Calculated properties

MgYGe (I4/mmm), Ge-site Sb (Sb_Ge), 1 in 10 by DFT-HSE06 -> energy of substitution -0.6 eV
NbCuAl2 (P4/mmm), Cu-site Pd (Pd_Cu), 1 in 8 by DFT-HSE06 (remark: doubtful: it includes the strain energy of another functional's geometry) -> energy of substitution -1.0 eV
CaZrSi2O7 (C2), Al substituting for Si, 1 in 6 by DFT-r2SCAN -> energy of substitution 2.5 eV
rutile-type ruthenium oxide, Ru-site Zr (Zr_Ru), 1 in 8 by DFT-HSE06 -> energy of substitution -6.1 eV
WMn2Si (Fm-3m), Mo substituting for W, 1 in 8 by DFT-r2SCAN -> energy of substitution 0.0 eV
Ga2AlBN4 (P-42m), B-site In (In_B), 1 in 4 by r2SCAN+SOC -> energy of substitution 1.2 eV
Ca3Sn2O7 (Cmc21), S substituting for O (next to 2 Ca and 2 Sn), 1 in 14 by rSCAN (remark: doubtful: it includes the strain energy of another functional's geometry) -> energy of substitution 3.4 eV
FeNiSnO4 (Imma), Fe-site Bi (Bi_Fe), 1 in 4 by DFT-r2SCAN -> energy of substitution 2.5 eV
Sc3RuAl3Sn2 (P-62m), Sc-site Lu (Lu_Sc), 1 in 9 by DFT-r2SCAN -> energy of substitution 0.0 eV
antifluorite magnesium methanide, Mg-site Sn (Sn_Mg), 1 in 32 by DFT-PBEsol -> energy of substitution 2.7 eV
4H-carborundum, Si-site Zn (Zn_Si) (site 2 of 2), 1 in 16 by DFT (LDA) (remark: doubtful: it includes the strain energy of another functional's geometry) -> energy of substitution 4.5 eV
UCo2Ge2 (Cmmm), Si substituting for Ge (site 1 of 2), 1 in 12 by MACE-MPA-0 (machine-learned potential) -> energy of substitution -0.7 eV
CuAlTe2 (copper aluminum telluride) (I-42d), Al-site Mn (Mn_Al), 1 in 10 by SevenNet-0 (machine-learned potential) -> energy of substitution 0.8 eV
YZnSn (P63/mmc), Y-site Lu (Lu_Y) (next to 6 Zn), 1 in 12 by DFT-PBEsol -> energy of substitution 0.4 eV
Nb2RuB2 (P4/mnc), C substituting for B, 1 in 16 by DFT-PBEsol -> energy of substitution 1.4 eV
beta-arsenic(III) telluride, Te-site Ir (Ir_Te) (6-fold site), 1 in 21 by r2SCAN+rVV10 (remark: doubtful: it includes the strain energy of another functional's geometry) -> energy of substitution 1.1 eV
Ba2SiS4 (P21/m), Ga substituting for Si, 1 in 4 by DFT-PBEsol (remark: doubtful) -> energy of substitution 1.7 eV
La6IrTe2 (P31m), Te-site Se (Se_Te), 1 in 6 by DFT-r2SCAN -> energy of substitution -0.3 eV
Al3PAsSb (P3m1), Sb-site Si (Si_Sb), under +2.4% of biaxial strain in the (0001) plane (on the ordered crystal's own axes), 1 in 4 by PET-OMat-S (machine-learned potential) -> energy of substitution 0.8 eV
Heusler MnCo2Si, Si-site As (As_Si), 1 in 8 by DFT-PBEsol -> energy of substitution 1.3 eV
Fe4CoNi3 (I4/mmm), Ni-site Pt (Pt_Ni) (next to 2 Co, 8 Fe and 2 Ni), 1 in 12 by MACE-MPA-0 (machine-learned potential) -> energy of substitution -0.3 eV
A15 Ta3Au (Pm-3n), Ta-site W (W_Ta), 1 in 24 by r2SCAN+rVV10 -> energy of substitution 0.5 eV
Sr3TaGa2O9 (P-3m1), Ga-site Ge (Ge_Ga), 1 in 4 by PET-OMat-S (machine-learned potential) -> energy of substitution -1.5 eV
TiCrC2 (P63/mmc), C-site N (N_C), 1 in 16 by DFT-PBEsol -> energy of substitution -1.4 eV
Ga2AlN3 (Cc), Cd substituting for Al, 1 in 6 by r2SCAN+rVV10 (remark: doubtful: it includes the strain energy of another functional's geometry) -> energy of substitution 6.2 eV
HfSnS3Se (P-1), Se-site P (P_Se), 1 in 4 by HSE06+D3(BJ) (remark: doubtful: it includes the strain energy of another functional's geometry) -> energy of substitution 2.6 eV
Cd6SSe2Te3 (Pmm2), Se-site Sb (Sb_Se), 1 in 4 by DFT-HSE06 -> energy of substitution 2.3 eV
chalcopyrite AgAlS2 (I-42d), Er substituting for Ag, 1 in 8 by DFT-PBEsol -> energy of substitution -1.0 eV
Hf5In2 (P-1), In-site Zn (Zn_In), 1 in 8 by SG4 (remark: doubtful: it includes the strain energy of another functional's geometry) -> energy of substitution 0.5 eV
InGa6Sb7 (P1), B substituting for Ga (site 1 of 3), 1 in 12 by PET-MAD-S 1.6 (machine-learned potential) -> energy of substitution 1.8 eV
PtSTe (Pm), Te-site P (P_Te) (site 1 of 4), 1 in 8 by PET-MAD-S 1.6 (machine-learned potential) (remark: doubtful: it includes the strain energy of another functional's geometry) -> energy of substitution 0.3 eV
CoNi3GeSi3 (Pmm2), Ni-site Ag (Ag_Ni) (10-fold site), 1 in 12 by DFT-HSE06 (remark: doubtful: it includes the strain energy of another functional's geometry) -> energy of substitution 2.4 eV